DFT results

| Compound | Method | Remark | N interstitial migration barrier along [1-10] [eV] | N interstitial migration barrier along [22-1] [eV] |
|---|---|---|---|---|
| N diffusion along the Σ9 (114)[1-10] symmetric tilt grain boundary in bcc Ta | DFT-PBEsol | the same calculation in r2SCAN missed its lab check | 2.02 | 2.02 |